First-principles data

compound; space group; case; theory; result
orthorhombic BaSm2O4 (barium samarium oxide); #62; -; Boltzmann equation in r2SCAN; "share of the lattice thermal conductivity that is tunnelling between modes in r2SCAN at 300 K 10.82 %; ratio of the best direction's lattice thermal conductivity to the worst's at 300 K by the Boltzmann equation in r2SCAN 2.39; lattice thermal conductivity in its worst direction at 300 K by the Boltzmann equation in r2SCAN 2.61 W/(m K); mean width of the phonons, as a share of their frequency, in r2SCAN at 300 K 2.9 %; mean lattice thermal conductivity at 300 K by the Boltzmann equation in r2SCAN 3.92 W/(m K)"
trigonal K3BrCl2; #164; -; optB86b-vdW; energy of formation -2.05 eV per atom
orthorhombic V10Ge3Si3; #42; -; r²SCAN; volume 13.3 Å³ per atom
trigonal YZr2N3 (yttrium zirconium nitride); #164; spin-orbit: if heavy; phonons alone in r2SCAN, at 300 K; "phonon-limited resistivity at 300 K in r2SCAN, with any correction for spin-orbit coupling 18.88 μΩ cm; mean free path of electrons at 300 K in r2SCAN, with any correction for spin-orbit coupling 6.4 nm"